formula	symmetry	method	result
orthorhombic GaPt2La	Pnma, #62	r2SCAN meta-GGA	bare Drude plasma energy 3.00 eV; smallest principal Drude plasma energy ħω_p 2.46 eV; energy of the lowest-lying plasmon 12.89 eV; solar-weighted absorptance of an optically thick sample 45 %; daylight transmittance of a 10 nm film 20 %; spectral width of the hyperbolic regime 0.00 eV
orthorhombic CoHfY2	Pnma, #62	r2SCAN meta-GGA	bare Drude plasma energy 2.12 eV; smallest principal Drude plasma energy ħω_p 1.82 eV; energy of the lowest-lying plasmon 13.68 eV; −ε′/ε″ (633 nm) 0.01; solar-weighted absorptance of an optically thick sample 44 %; daylight transmittance of a 10 nm film 24 %
needle-like strontium hafnium selenide	-	r2SCAN+rVV10	electron density-of-states effective mass 0.65 m_e; effective DOS Nc (T = 300 K) 1.3e+19 per cm³; energy separation between the two lowest conduction bands 0.07 eV; effective mass of holes 0.44 m_e; valence-band density-of-states effective mass 0.49 m_e; effective density of states at the valence band edge at room temperature 8.5e+18 per cm³
Sc6SnAs3P2	C2/m	r2SCAN meta-GGA	ε2 at 0.5 eV excluding the intraband (Drude) term 20; ε2 at 0.75 eV excluding the intraband (Drude) term 16; ε2 at 1 eV excluding the intraband (Drude) term 14; ε2 at 1.25 eV excluding the intraband (Drude) term 15; ε2 at 1.5 eV excluding the intraband (Drude) term 14; ε2 at 2 eV excluding the intraband (Drude) term 13
BaAgScSe3	Cmcm	r2SCAN+rVV10	mean net atomic charge of Ag from Bader analysis 0.14 e; mean net atomic charge of Ba from Bader analysis 1.45 e; mean net atomic charge of Sc from Bader analysis 1.82 e; mean net atomic charge of Se from Bader analysis -1.13 e
monoclinic Np3ZnRb2O12	C2/m, #12	r2SCAN+U	formation energy -2.5 eV/atom
monoclinic RhNi6Mo2	C2/m, #12	r2SCAN meta-GGA	(ρλ)_max (worst transport axis) 18.7 ×10⁻¹⁶ Ω m²
orthorhombic BeRb2SiO4	Fddd, #70	r2SCAN meta-GGA	atomic volume 16 Å3/atom
Co4Al5Si	C2/m	r2SCAN meta-GGA	ratio of absorption cross-section to particle volume for a small sphere suspended in water at wavelengths of 400 to 700 nm 24 μm²/μm³; ratio of absorption cross-section to particle volume for a small sphere suspended in water at wavelengths of 700 to 1350 nm 6.6 μm²/μm³
orthorhombic In5ZnSc2	Amm2, #38	r2SCAN meta-GGA	shortest In–In bond length 3.03 Å; shortest Sc–In bond length 3.06 Å; shortest Zn–In bond length 3.10 Å
tetragonal Co9VNb2	P4/mmm, #123	r2SCAN meta-GGA	density of states at the Fermi energy 0.56 per eV per atom
orthorhombic CeBa3Se7	Imm2, #44	r2SCAN+rVV10	shortest Se–Se bond length 2.37 Å; shortest Ce–Se bond length 2.90 Å; shortest Ba–Se bond length 3.27 Å